rock salt ZnO with Ca on 8.33% of the cation sites, stress-free, one quasi-random Zn44Ca4O48 cell by r2SCAN+rVV10 -> mean net Bader charge of Zn 1.33 e, mean net Bader charge of Ca 1.52 e, mean net Bader charge of O -1.34 e
a free-standing (100) film of 6 cation layers cut from monoclinic (P21/c) HfO2, with 1 NH3 taken up on each face per 27 Å² cell by HSE06 on r2SCAN+rVV10 geometries (remark: this method missed its lab check; sensitive to the arrangement of H; the k-mesh can miss a band edge) -> ionisation energy from the bulk band edge (mean of both faces) 6.56 eV
CCHCH₂O(ads) on Co(0001) by rev-vdW-DF2 (remark: this method missed its lab check) -> formation energy (gas-phase references: CH₄, H₂O, H₂) 3.22 eV
H elimination from cyclo[C(CH₃)CH₂CH₂CH₂CH₂]* to give cyclo[C(CH₃)CH₂CH₂CH₂CH]* + H* on the Si-terminated (011) face of PtSi (b < a < c) by harmonic transition-state theory on optB88-vdW//rev-vdW-DF2 (remark: the same calculation in rev-vdW-DF2 missed its lab check on barriers) -> log10(k_1/s⁻¹), forward step, T = 200 °C 1.7, log10(k_1/s⁻¹), forward step, T = 300 °C 3.7, log10(k_1/s⁻¹), forward step, T = 400 °C 5.2, lg(k_rev/s⁻¹) at 300 °C, site-normalised, unit coverages 0.9